First-principles data

Within ωB97X-D3(BJ), the transition state of the gas-phase insertion MoH2Cp2 + SiF2 → MoH(SiHF2)Cp2 (via the spin-singlet route) is found to have an interatomic distance R(Mo-H) of the cleaving bond of 2.64 angstrom, a Mo-H Mayer bond order (breaking bond) of 0.15, a length of the developing molybdenum–silicon bond of 2.34 angstrom, a Mayer bond order (MBO) of the Mo–Si bond being formed of 0.98, a length of the developing silicon–hydrogen bond of 1.51 angstrom and a Mayer bond order (MBO) of the Si–H bond being formed of 0.80.